Relaxed structures from a DFT study of Fe on In's site at the In core of the 90° Shockley partial in InP (F-43m)

They can include metastable forms and reference structures, such as a clean host or a free molecule. Learned potentials proposed many of the starting structures, and made any amorphous part.

The defect in the dipole's cell (FeIn287P288, charge +3, net moment 4 μB), relaxed in r2SCAN:
576
Lattice="20.4103 -20.5032 0.021 22.9027 20.5032 -0.0398 0 0 16.707" pbc="T T T"
In 23.611 -16.654 0.026
P 16.281 -14.1 0.012
P 23.508 -14.098 0.012
In 18.699 -13.245 0.01
P 11.415 -10.683 0.025
In 8.958 -6.379 0.021
In 30.704 -6.421 0.014
P 30.784 -3.858 0
P 37.7 -3.926 -0.004
P 8.876 -3.808 0.027
In 3.967 -2.987 0.018
In 1.127 0.427 0.017
P 36.882 2.93 -0.007
P 7.937 2.985 -0.005
In 39.297 3.844 -0.024
P 17.42 6.424 -0.011
P 24.593 6.421 -0.016
P 31.878 6.352 0.037
In 34.304 7.234 -0.006
In 19.821 7.274 -0.017
In 27.017 7.265 -0.006
P 12.651 9.806 -0.018
P 19.834 9.823 -0.005
P 27.052 9.827 -0.009
In 15.046 10.644 0.024
In 22.233 10.69 -0.015
In 29.473 10.678 0.008
P 22.184 13.247 -0.018
P 29.448 13.247 -0.01
In 17.398 14.033 -0.009
In 24.588 14.099 -0.02
P 24.463 16.657 -0.033
In 19.648 17.494 -0.031
P 3.563 -0.446 0.093
In 8.278 0.427 0.088
In 31.863 3.773 0.108
P 15.01 13.185 0.081
In 33.189 -3.083 0.283
P 33.939 -0.614 0.899
P 36.012 -0.629 1.741
P 15.688 -0.396 1.939
In 11.669 0.659 1.861
In 12.664 -6.348 2.042
P 12.739 -3.757 1.958
In 15.239 -2.943 2.011
P 30.044 -0.495 1.995
P 22.949 -0.436 2.02
In 18.147 0.433 2.006
In 25.391 0.449 1.969
In 40.868 0.445 2.049
P 18.477 2.978 2.048
P 25.698 2.994 2.049
In 9.043 7.317 2.034
P 17.632 -17.512 2.095
In 20.038 -16.651 2.105
P 19.913 -14.097 2.098
P 27.079 -14.057 2.078
In 15.028 -13.282 2.101
In 22.314 -13.241 2.099
P 15.035 -10.7 2.097
P 22.284 -10.685 2.086
P 29.444 -10.655 2.075
In 31.856 -9.88 2.08
In 10.209 -9.79 2.117
In 17.462 -9.842 2.09
In 24.679 -9.816 2.087
P 17.52 -7.271 2.081
P 24.718 -7.262 2.076
P 31.846 -7.349 2.085
P 10.224 -7.198 2.107
In 19.948 -6.42 2.076
In 27.116 -6.41 2.077
P 20.1 -3.858 2.067
P 27.223 -3.854 2.062
P 5.233 -3.821 2.115
In 36.519 -3.14 2.099
In 22.526 -2.976 2.059
In 29.622 -3.035 2.083
In 7.649 -2.931 2.147
P 4.396 2.973 2.086
P 11.406 3.141 2.056
In 35.545 3.71 2.079
In 28.159 3.823 2.064
In 6.744 3.906 2.054
In 13.819 3.938 2.053
In 20.885 3.855 2.054
P 35.506 6.307 2.07
P 20.995 6.408 2.07
P 28.235 6.389 2.076
P 13.84 6.465 2.067
In 30.672 7.227 2.13
In 16.245 7.276 2.076
In 23.401 7.281 2.072
P 16.245 9.813 2.105
P 23.433 9.839 2.075
P 30.699 9.81 2.096
In 18.639 10.668 2.083
In 25.846 10.694 2.078
P 18.59 13.217 2.088
P 25.815 13.257 2.072
In 20.977 14.088 2.073
In 28.229 14.117 2.08
P 20.848 16.643 2.058
In 23.234 17.51 2.055
P 22.872 20.058 2.066
In 34.228 -6.53 2.216
In 4.812 0.433 2.153
P 33.031 2.881 2.246
P 7.292 -0.38 2.284
P 34.169 -3.996 2.405
In 32.35 0.414 2.643
P 12.37 -0.478 4.005
In 28.824 0.428 4.029
In 37.095 0.424 3.992
P 16.422 -3.807 4.131
P 23.683 -3.848 4.149
In 11.603 -2.972 4.11
In 18.899 -2.988 4.142
In 26.09 -2.981 4.148
P 19.327 -0.446 4.096
P 26.434 -0.435 4.114
P 39.58 -0.438 4.063
In 21.778 0.44 4.11
In 14.741 0.481 4.111
P 14.946 3.013 4.13
P 22.063 2.989 4.14
P 36.853 2.966 4.149
In 39.293 3.831 4.135
In 17.35 3.867 4.137
In 24.493 3.858 4.137
P 10.245 6.534 4.128
In 12.652 7.313 4.149
P 24.452 16.651 4.147
In 19.647 17.526 4.134
P 21.237 -17.524 4.191
In 23.629 -16.659 4.198
P 16.277 -14.112 4.184
P 23.507 -14.108 4.187
In 18.695 -13.254 4.183
In 25.892 -13.241 4.182
P 11.417 -10.693 4.197
P 18.676 -10.692 4.175
P 25.852 -10.693 4.174
In 28.241 -9.852 4.167
In 13.832 -9.794 4.177
In 21.088 -9.836 4.174
P 21.139 -7.276 4.163
P 28.246 -7.316 4.166
P 13.861 -7.203 4.159
In 30.66 -6.584 4.179
In 16.309 -6.386 4.153
In 23.544 -6.405 4.162
In 9.021 -6.28 4.199
P 30.641 -4.064 4.157
P 37.711 -3.901 4.2
P 9.051 -3.663 4.21
In 3.95 -2.992 4.194
P 3.597 -0.442 4.214
In 1.171 0.432 4.172
P 29.35 2.946 4.175
P 7.868 3.1 4.169
In 10.214 4.018 4.166
P 31.874 6.345 4.242
P 17.411 6.411 4.165
P 24.604 6.418 4.154
In 34.307 7.22 4.165
In 19.814 7.267 4.157
In 27.028 7.275 4.16
P 12.644 9.842 4.163
P 19.831 9.816 4.168
P 27.073 9.844 4.162
In 15.054 10.63 4.2
In 22.229 10.685 4.164
In 29.495 10.715 4.176
P 22.182 13.24 4.161
P 29.502 13.3 4.163
In 17.4 14.049 4.182
In 24.584 14.095 4.158
In 31.848 3.765 4.33
P 15.03 13.162 4.257
In 8.344 0.591 4.44
In 32.927 -3.12 4.483
P 32.25 -0.633 5.122
In 10.85 0.666 5.698
P 30.169 -0.631 5.939
P 36.131 -0.502 6.137
P 17.523 -7.254 6.238
In 19.951 -6.412 6.246
P 27.187 -3.889 6.249
P 20.096 -3.849 6.226
In 29.583 -3.124 6.231
In 22.526 -2.976 6.235
P 15.778 -0.474 6.218
P 22.909 -0.432 6.22
In 18.246 0.433 6.209
In 40.835 0.43 6.153
In 25.333 0.462 6.223
P 18.477 2.982 6.238
P 25.672 3.004 6.237
P 11.418 3.098 6.197
In 13.784 3.936 6.17
In 20.898 3.854 6.234
In 28.12 3.852 6.234
P 20.994 6.407 6.246
P 13.835 6.461 6.231
In 9.047 7.319 6.232
In 16.24 7.277 6.25
In 23.404 7.273 6.243
P 25.806 13.241 6.245
In 20.98 14.098 6.246
In 28.219 14.094 6.247
P 20.845 16.655 6.226
In 23.232 17.522 6.232
P 22.875 20.073 6.207
P 17.608 -17.522 6.267
In 20.023 -16.664 6.276
P 19.903 -14.107 6.275
P 27.081 -14.057 6.286
In 22.307 -13.252 6.274
In 15.071 -13.237 6.273
P 15.053 -10.667 6.261
P 22.276 -10.694 6.265
P 29.446 -10.651 6.261
In 31.855 -9.864 6.28
In 10.212 -9.794 6.285
In 17.476 -9.822 6.259
In 24.672 -9.827 6.259
P 24.706 -7.275 6.253
P 31.848 -7.33 6.291
P 10.227 -7.199 6.284
In 27.105 -6.44 6.256
In 12.663 -6.344 6.271
P 5.211 -3.851 6.274
P 12.73 -3.743 6.288
In 7.618 -2.956 6.282
In 15.241 -3.02 6.263
In 36.513 -3.049 6.272
In 4.672 0.432 6.346
P 4.387 2.981 6.277
In 35.64 3.835 6.279
In 6.741 3.904 6.279
P 28.223 6.411 6.257
P 35.556 6.396 6.255
In 30.657 7.254 6.306
P 16.245 9.813 6.288
P 23.432 9.83 6.25
P 30.695 9.83 6.271
In 18.642 10.661 6.256
In 25.845 10.68 6.251
P 18.599 13.207 6.261
In 34.24 -6.521 6.36
P 7.067 -0.448 6.397
P 33.218 2.936 6.428
P 34.194 -3.98 6.479
In 33.848 0.461 6.817
P 10.844 -0.374 8.148
P 26.624 -0.427 8.236
In 29.121 0.436 8.178
In 37.371 0.4 8.17
P 25.872 -10.648 8.35
In 28.268 -9.796 8.345
P 21.135 -7.265 8.34
P 13.891 -7.248 8.336
P 28.301 -7.249 8.347
In 16.333 -6.427 8.341
In 23.545 -6.399 8.34
P 16.48 -3.858 8.328
P 37.7 -3.926 8.35
P 23.689 -3.837 8.326
In 18.934 -3.004 8.325
In 26.098 -2.955 8.328
In 11.303 -2.931 8.308
P 19.343 -0.46 8.314
P 39.763 -0.453 8.287
In 21.764 0.443 8.312
In 15.085 0.684 8.3
P 36.882 2.931 8.347
P 7.933 2.986 8.346
P 22.062 2.989 8.325
P 29.382 2.976 8.302
P 14.914 3.152 8.32
In 39.297 3.845 8.329
In 17.372 3.913 8.327
In 24.487 3.87 8.327
In 10.249 3.96 8.275
P 17.419 6.443 8.343
P 24.593 6.423 8.338
P 10.247 6.485 8.313
In 34.303 7.233 8.348
In 12.649 7.281 8.324
In 19.828 7.282 8.337
In 27.018 7.266 8.348
P 12.651 9.81 8.336
P 19.835 9.829 8.348
P 27.054 9.829 8.345
In 22.235 10.692 8.339
P 22.185 13.249 8.336
P 29.451 13.25 8.343
In 17.398 14.033 8.344
In 24.59 14.101 8.334
P 24.465 16.658 8.32
In 19.647 17.495 8.323
P 21.225 -17.524 8.367
In 23.614 -16.654 8.379
P 16.281 -14.099 8.366
P 23.509 -14.098 8.365
In 18.699 -13.243 8.364
In 25.884 -13.193 8.357
P 11.414 -10.683 8.379
P 18.673 -10.679 8.353
In 13.84 -9.826 8.356
In 21.087 -9.828 8.351
In 8.961 -6.376 8.375
In 30.705 -6.424 8.368
P 30.785 -3.86 8.353
P 8.881 -3.802 8.381
In 3.97 -2.986 8.371
P 3.566 -0.445 8.449
In 1.128 0.428 8.371
In 8.297 0.431 8.432
P 31.877 6.352 8.39
In 15.047 10.644 8.378
In 29.474 10.68 8.362
P 15.01 13.185 8.435
In 31.863 3.773 8.461
In 33.189 -3.084 8.636
P 33.939 -0.615 9.252
P 36.011 -0.629 10.095
P 12.731 -3.764 10.322
P 30.044 -0.496 10.347
In 25.388 0.449 10.326
In 11.52 0.664 10.321
P 17.633 -17.511 10.448
P 27.079 -14.056 10.431
P 22.284 -10.684 10.438
P 29.444 -10.652 10.429
In 31.857 -9.882 10.439
In 17.461 -9.84 10.446
In 24.68 -9.817 10.44
P 31.847 -7.351 10.44
P 17.518 -7.267 10.443
P 24.718 -7.263 10.428
In 12.662 -6.357 10.399
In 19.946 -6.419 10.431
In 27.116 -6.411 10.43
P 20.097 -3.854 10.425
P 27.223 -3.855 10.415
In 15.236 -3.007 10.385
In 22.526 -2.976 10.414
In 29.622 -3.036 10.436
P 15.759 -0.458 10.407
P 22.942 -0.434 10.383
In 18.228 0.434 10.408
In 40.867 0.445 10.401
P 4.399 2.974 10.439
P 18.475 2.982 10.412
P 25.697 2.994 10.404
P 11.368 3.153 10.421
In 35.545 3.71 10.432
In 28.158 3.822 10.417
In 6.746 3.908 10.412
In 20.893 3.857 10.413
P 35.506 6.308 10.424
P 20.993 6.41 10.426
P 28.235 6.389 10.43
P 13.828 6.469 10.427
In 9.042 7.321 10.391
In 16.24 7.273 10.441
In 23.402 7.282 10.427
P 23.434 9.839 10.429
In 18.637 10.667 10.439
In 25.847 10.696 10.432
P 18.589 13.216 10.442
P 25.816 13.259 10.425
In 20.976 14.087 10.427
In 28.231 14.12 10.434
P 20.847 16.642 10.411
In 23.234 17.509 10.408
P 22.871 20.057 10.418
In 20.04 -16.65 10.457
P 19.913 -14.096 10.45
In 15.028 -13.282 10.455
In 22.315 -13.24 10.451
P 15.035 -10.699 10.45
In 10.208 -9.792 10.472
P 10.222 -7.2 10.462
P 5.236 -3.818 10.469
In 36.519 -3.14 10.453
In 7.652 -2.926 10.502
In 4.824 0.435 10.504
In 13.778 3.947 10.466
In 30.671 7.227 10.483
P 16.242 9.81 10.46
P 30.698 9.81 10.45
In 34.229 -6.531 10.57
P 7.311 -0.372 10.633
P 33.03 2.881 10.599
P 34.169 -3.997 10.759
In 32.35 0.414 10.995
In 37.095 0.424 12.346
P 12.359 -0.492 12.385
P 39.58 -0.439 12.416
In 28.825 0.428 12.381
P 21.238 -17.524 12.544
P 16.277 -14.112 12.537
P 23.507 -14.108 12.54
In 18.695 -13.254 12.537
In 25.892 -13.241 12.537
P 18.676 -10.691 12.53
P 25.852 -10.694 12.527
In 28.241 -9.852 12.522
In 13.832 -9.795 12.531
In 21.088 -9.837 12.527
P 21.139 -7.276 12.516
P 28.246 -7.316 12.52
P 13.862 -7.204 12.516
In 30.66 -6.584 12.533
In 16.308 -6.383 12.521
In 23.544 -6.405 12.515
P 30.641 -4.064 12.51
P 16.421 -3.804 12.514
P 23.683 -3.848 12.503
In 3.95 -2.991 12.548
In 11.597 -2.986 12.483
In 18.898 -2.988 12.503
In 26.09 -2.982 12.501
P 19.324 -0.446 12.512
P 26.435 -0.436 12.468
In 1.172 0.432 12.521
In 21.774 0.44 12.482
In 14.728 0.473 12.547
P 29.35 2.946 12.528
P 14.94 3.005 12.499
P 22.061 2.988 12.499
P 36.854 2.966 12.502
P 7.863 3.101 12.528
In 39.293 3.831 12.488
In 17.344 3.863 12.513
In 24.491 3.858 12.493
In 10.2 4.036 12.545
P 17.408 6.407 12.523
P 24.603 6.418 12.508
P 10.241 6.547 12.489
In 34.307 7.22 12.519
In 12.653 7.307 12.523
In 19.811 7.265 12.515
In 27.027 7.275 12.514
P 12.645 9.837 12.522
P 19.83 9.814 12.522
P 27.072 9.843 12.516
In 22.228 10.684 12.518
In 29.495 10.714 12.53
P 22.181 13.239 12.514
P 29.501 13.299 12.517
In 17.4 14.049 12.536
In 24.583 14.094 12.511
P 24.452 16.651 12.5
In 19.647 17.526 12.487
In 23.63 -16.659 12.552
P 11.418 -10.693 12.551
In 9.019 -6.282 12.556
P 37.711 -3.902 12.554
P 9.046 -3.666 12.566
P 3.599 -0.441 12.56
P 31.874 6.344 12.595
In 15.054 10.628 12.557
P 15.031 13.161 12.611
In 31.848 3.765 12.683
In 32.927 -3.12 12.837
In 8.363 0.596 12.799
P 32.251 -0.632 13.474
In 10.859 0.66 14.091
P 30.17 -0.63 14.292
P 36.131 -0.502 14.49
In 40.837 0.43 14.506
P 17.608 -17.522 14.62
In 20.023 -16.665 14.628
P 19.903 -14.108 14.627
P 27.079 -14.057 14.642
In 22.307 -13.252 14.627
In 15.072 -13.237 14.626
P 15.053 -10.668 14.615
P 22.277 -10.695 14.618
P 29.445 -10.648 14.618
In 31.854 -9.863 14.637
In 10.212 -9.793 14.639
In 17.476 -9.823 14.614
In 24.672 -9.828 14.612
P 17.525 -7.256 14.598
P 24.706 -7.276 14.606
P 31.847 -7.329 14.644
P 10.229 -7.199 14.639
In 19.952 -6.413 14.601
In 27.105 -6.44 14.61
In 12.667 -6.34 14.628
P 5.208 -3.852 14.628
P 20.099 -3.853 14.583
P 27.188 -3.889 14.602
P 12.744 -3.744 14.647
In 29.583 -3.123 14.584
In 7.614 -2.953 14.639
In 22.526 -2.977 14.59
In 36.513 -3.049 14.626
In 15.246 -2.941 14.636
P 22.916 -0.434 14.581
In 18.144 0.424 14.607
In 25.336 0.462 14.578
P 4.384 2.98 14.633
P 18.472 2.972 14.601
P 25.673 3.003 14.591
P 11.422 3.099 14.551
In 20.884 3.848 14.591
In 35.64 3.835 14.632
In 6.738 3.903 14.64
In 13.811 3.891 14.589
In 28.12 3.852 14.588
P 13.839 6.43 14.593
P 20.993 6.403 14.6
P 28.224 6.411 14.61
P 35.556 6.395 14.609
In 9.044 7.323 14.596
In 16.235 7.269 14.615
In 23.401 7.27 14.597
P 16.244 9.808 14.643
P 23.43 9.828 14.604
P 30.695 9.83 14.625
In 18.64 10.657 14.612
In 25.843 10.679 14.604
P 18.599 13.204 14.614
P 25.805 13.24 14.598
In 20.979 14.097 14.599
In 28.217 14.093 14.601
P 20.844 16.655 14.579
In 23.232 17.521 14.585
P 22.877 20.072 14.558
In 34.239 -6.52 14.714
P 7.062 -0.445 14.745
P 15.685 -0.398 14.708
In 4.669 0.429 14.695
In 30.657 7.254 14.659
P 34.194 -3.98 14.832
P 33.218 2.936 14.781
In 33.848 0.461 15.17
P 10.777 -0.399 16.491
In 29.124 0.437 16.532
In 37.372 0.4 16.523
P 39.764 -0.453 16.641
P 26.63 -0.428 16.589
In 10.259 3.95 16.636
P 21.223 -17.525 16.721
In 25.882 -13.193 16.712
P 18.674 -10.682 16.706
P 25.871 -10.648 16.704
In 13.84 -9.824 16.71
In 21.088 -9.83 16.705
In 28.266 -9.794 16.701
P 21.137 -7.268 16.693
P 13.893 -7.248 16.69
P 28.301 -7.247 16.701
In 16.331 -6.413 16.694
In 23.546 -6.4 16.694
P 16.48 -3.849 16.68
P 23.691 -3.839 16.68
In 18.931 -2.997 16.679
In 26.099 -2.956 16.682
In 11.3 -2.941 16.653
P 19.342 -0.46 16.663
In 21.753 0.441 16.663
Fe 15.203 0.714 16.688
P 14.931 2.999 16.683
P 22.062 2.986 16.677
P 29.383 2.976 16.655
In 17.319 3.885 16.679
In 24.484 3.868 16.68
P 10.251 6.478 16.668
In 12.655 7.275 16.675
